Calculated properties

Ga$_2$ClBr$_5$ (space group Pm)
functional: PBEsol+D3(BJ)
remark: doubtful
hole mass (harmonic mean over directions): 2.741 m_e

Sr$_2$PtPd$_3$Ga$_4$ (space group P$\bar{4}$m2)
functional: r²SCAN
lattice constant a: 4.420 Å
lattice constant c: 10.20 Å
density: 8.072 g/cm³
mean distance to the nearest neighbour: 2.706 Å

V$_5$Se$_2$ (space group I4/mmm), in the unit cell of Nb$_5$Se$_2$
functional: HSE12
computed band gap: 0.00 eV

In$_2$Ga$_3$As$_2$Bi$_3$ (space group Imm2), +1.5% isotropic strain within the (001) plane
functional: LDA
density of states within about 0.2 eV of the Fermi level: 0.106 states/eV per atom

L12 PtNi$_3$ (space group Pm$\bar{3}$m), treated as non-magnetic
functional: BLYP+SOC
remark: doubtful: it includes the strain energy of another functional's geometry
energy relative to the ferromagnetic start: 34.08 meV per Ni atom

ZrSe$_2$O$_6$ (space group P$\bar{3}$m1), -1.5% isotropic strain within the (0001) plane
functional: HSE06+D3
remark: doubtful: it relaxed to a cell whose proportions differ from the given one's by over 8%
computed smallest direct gap: 5.623 eV
hole mass (harmonic mean over directions): 8.236 m_e
energy relative to the unstrained cell: 4.306 meV/atom
mean in-plane stress, positive in tension: -2.624 GPa

Mg$_2$Zn$_3$S$_2$Se$_3$ (space group Imm2), -1% isotropic strain within the (010) plane
functional: HSE06
lattice constant a: 3.970 Å
lattice constant b: 4.052 Å
lattice constant c: 28.25 Å
density: 3.988 g/cm³
mean distance to the nearest neighbour: 2.436 Å
shortest distance from Mg to its first shell of neighbours: 2.446 Å

Au$_5$Li (space group P$\bar{6}$2m)
functional: PBEsol
density of states within about 0.2 eV of the Fermi level: 0.283 states/eV per atom
shear modulus (Hill average): 28.32 GPa
Young's modulus (Hill average): 79.54 GPa
elastic constant C11: 188.9 GPa
elastic constant C12: 139.5 GPa
elastic constant C13: 101.1 GPa

Ag$_3$InAl$_2$Se$_6$ (space group I$\bar{4}$2d)
functional: HSEsol
computed band gap: 1.68 eV

Cd3STe2 (space group P3m1)
functional: GAM
computed smallest direct gap: 0.166 eV

GeGaPSe (space group P3m1)
functional: rev-vdW-DF2
energy of formation: -0.26 eV per atom

ordered Bi2S0.5Se0.5Te2 (space group Cm, No. 8)
functional: r2SCAN+rVV10
mean electron mass: 0.17 electron masses

Ti$_4$ZrSiN$_2$ (space group P$\bar{6}$m2)
functional: WC
density of states within about 0.2 eV of the Fermi level: 0.703 states/eV per atom

Rb$_4$Te$_3$Se (space group Pm), -1.5% isotropic strain within the (001) plane
functional: r²SCAN
volume: 38.1 Å³ per atom

CsS$_3$ (space group P$\bar{1}$)
functional: r2SCANh
computed band gap: 2.43 eV

VMo$_3$ (space group Fm$\bar{3}$m), P = 7.5 GPa
functional: optB86b-vdW
density of states within about 0.2 eV of the Fermi level: 0.540 states/eV per atom
mean Fermi velocity: 6.482 10⁵ m/s

Ti$_6$Al$_2$C (space group Fm$\bar{3}$m)
functional: r²SCAN
volume: 15.5 Å³ per atom

BaVCoP$_2$ (space group I$\bar{4}$m2)
functional: HSE06
remark: doubtful
density of states within about 0.2 eV of the Fermi level: 0.176 states/eV per atom
largest spin moment on one atom: 1.915 μB

Ga$_4$P$_3$N (space group Pm$\bar{3}$m), in the unit cell of Ga$_4$As$_3$N
functional: BEEF-vdW
remark: doubtful
density of states within about 0.2 eV of the Fermi level: 0.602 states/eV per atom

MgCd$_3$SSe$_3$ (space group P3m1), -3% isotropic strain within the (0001) plane
functional: SevenNet-0 (machine-learned potential)
volume: 27.3 Å³ per atom

CoNi$_7$B$_4$ (space group Cmm2)
functional: PBEsol
density of states within about 0.4 eV of the Fermi level: 0.720 states/eV per atom
spin polarisation near the Fermi level: -7.49 %
shear modulus (Hill average): 115.3 GPa
Young's modulus (Hill average): 304.4 GPa
largest spin moment on one atom: 0.498 μB
Poisson's ratio (Hill average): 0.320

RbRhS$_2$ (space group R$\bar{3}$m)
functional: PBEsol
lattice constant a: 3.697 Å
lattice constant c: 20.68 Å
density: 5.140 g/cm³
mean distance to the nearest neighbour: 2.592 Å

Hf$_3$MnPd$_{12}$ (space group P4/mmm), +4.5% shear deformation between [001] and [110]
functional: HISS
computed band gap: 0.00 eV

Mg2Cd3ZnS6 (space group P2/m), -2% uniaxial strain along [001]
functional: HSE06@PBE
computed smallest direct gap: 1.860 eV

MoRuIrO$_6$ (space group P$\bar{3}$m1), P$\bar{3}$m1 chemical order, 33% hetero-pairs
functional: optPBE-vdW
remark: not the ground state
density of states within about 0.4 eV of the Fermi level: 0.337 states/eV per atom
spin polarisation near the Fermi level: -18.41 %
largest spin moment on one atom: 1.649 μB

CsNa2TaSe3O (space group Cm), at 1 GPa
functional: HSE06
longest distance from O to its first shell of neighbours: 1.783 Å
change in volume: -5.961 %

Zn2Cd3S3Se2 (space group R3m)
functional: HSE06
energy of formation: -0.77 eV per atom

Sr2BiTaO6 (space group C2/m)
functional: MACE-MPA-0+D3(BJ) (machine-learned potential)
shear modulus (Hill average): 46.39 GPa
Young's modulus (Hill average): 124.2 GPa
Poisson's ratio (Hill average): 0.339
longitudinal speed of sound in a polycrystal: 5.095 km/s
transverse speed of sound in a polycrystal: 2.515 km/s
elastic Debye temperature: 341.1 K

Nb4Mn4Ni4GaSi3 (space group P-43m)
functional: PBEsol
density of states within about 0.4 eV of the Fermi level: 0.911 states/eV per atom
spin polarisation near the Fermi level: 5.70 %
largest spin moment on one atom: 0.472 μB

ZrSnPtSe$_3$Te$_3$ (space group Cm), +1.6% isotropic strain within the (100) plane
functional: rVV10
volume: 27.9 Å³ per atom

Hf$_4$Se$_5$S$_3$ (space group Pm)
functional: rVV10
volume: 25.0 Å³ per atom

La$_2$Y$_3$PdPt (space group P$\bar{1}$), biaxially strained by +1.5% in the (001) plane, cell otherwise fixed
functional: N12
density of states within about 0.4 eV of the Fermi level: 1.412 states/eV per atom